HSE06 run on Fe3TeO6 (R3) finished: largest spin moment on one atom = 4.154 μB
vdW-DF2 run on manganese(II) bromide (P-3m1), with the lattice vectors of CoBr2 (remark: without LO-TO splitting) finished: top optical phonon = 208 cm-1
PBEsol run on cubic strontium stannate (Pm-3m) finished: energy of formation = -2.2 eV/atom
HSE06@PBE run on baddeleyite-type TaNO, uniaxially strained by +1.5% along [100] finished: calculated band gap = 3.4 eV; vs experiment: unstrained TaNO (P21/c): band gap 2.5 eV (approximate value)